Calculated properties

According to r²SCAN+rVV10, LiBaGa2AlN4 in P4_2/m has a theoretical density of 5.42 g cm⁻³, an energy above the convex hull of competing phases of 25 meV per atom and an E_coh of 4.58 eV/atom.
According to DFT-PBEsol, CaYAlSi in Amm2 has a theoretical density of 3.22 g cm⁻³, an energy above the convex hull of competing phases of 90 meV per atom and a N(EF) of 0.80 per eV per atom.